Simulation summary

Calculations on strontium on the calcium site in CaPbHf2O6 (space group Imm2) (1/4 substitution) with r2SCAN yield a unit cell dimension a of 5.787 Å, a b-axis length of 8.079 Å, a c lattice constant of 5.772 Å, an average bond length at the dopant site (5 nearest neighbors) of 2.560 Å and a volumetric strain based on volume per atom of 0.787 %.
Calculations on titanium on the magnesium site in antifluorite Mg2Ge (space group Fm-3m) (1/32 substitution) with r2SCAN yield a unit cell dimension a of 6.362 Å, an average bond length at the dopant site (4 nearest neighbors) of 2.718 Å and a volumetric strain based on volume per atom of -0.176 %.